Computed values

Task: estimate the r2SCAN meta-GGA result for CsCuZrSe3 [Cmcm, #63].
Answer: electronic dielectric permittivity εel (r2SCAN meta-GGA) 8.31

Q: What does r2SCAN meta-GGA give for AgGaTe2 [I-42d, #122]?
A: The electronic dielectric permittivity εel (r2SCAN meta-GGA) is 9.92.
In experiments on it, the electronic permittivity is 11 (along c, 300 K).

Q: What does r2SCAN meta-GGA give for CaSi2O5 [Pbam]?
A: The electronic dielectric permittivity εel (r2SCAN meta-GGA) is 3.21.

Q: What does r2SCAN meta-GGA give for Li4ZnTeO6 [C2, #5]?
A: The electronic dielectric permittivity εel (r2SCAN meta-GGA) is 3.32.